Calculated properties

HSE gives the (100) surface of V4NiGa [Cmmm] (9.8 Å film) a calculated Eg of 0.00 eV.